Compound; Space group; Functional; Result
rock-salt copper(I) bromide; -; r2SCAN, with polar phonons by Feynman's polaron; hole large-polaron effective mass 2.324 m_e
KScSeS; R-3m; r2SCAN+rVV10, with polar phonons by Feynman's polaron; hole large-polaron effective mass 0.932 m_e
LiSrP; P63/mmc; r2SCAN+rVV10, with polar phonons by Feynman's polaron; hole large-polaron effective mass 0.650 m_e
Ca2ZnP2; Pmmn; r2SCAN meta-GGA; "hole large-polaron effective mass 0.367 m_e; Fröhlich coupling constant for electrons 0.97; Fröhlich polaron binding energy for electrons 30.8 meV; hole Fröhlich coupling constant α 0.95; hole Fröhlich polaron binding energy E_pol 30.1 meV; ⟨ħω_LO⟩ 32 meV"
KYSe2; R-3m; r2SCAN+rVV10, with polar phonons by Feynman's polaron; hole large-polaron effective mass 1.003 m_e
wurtsalt ZnZrN2; P3m1; r2SCAN meta-GGA; "hole large-polaron effective mass 0.740 m_e; hole Fröhlich coupling constant α 1.05; hole Fröhlich polaron binding energy E_pol 78.2 meV; ⟨ħω_LO⟩ 74 meV; high-frequency dielectric constant ε_∞ used in the polaron model 7.94; zero-frequency permittivity ε(0) used in polaron modelling 36.6"